Calculated properties

InGaZnO4 in a low-density amorphous state at 5.24 g/cm³, O atom (bonded to 2 In and 1 Ga; 3.68 Å from the defect) at an O vacancy holding one H (charge -1; as H on metal; the missing O was bonded to 2 In and 2 Zn; nearest metals In at 1.5 Å, In at 2.1 Å, Zn at 2.5 Å, Zn at 2.6 Å and Ga at 3.9 Å) by HSE06 on r2SCAN geometries (remark: such values missed their lab check; a learned potential made the glass; metals trap two of the electrons, and in HSE06 such forms are almost never as stable as charge +1) → ¹⁷O quadrupole coupling constant (C_Q) 4.78 MHz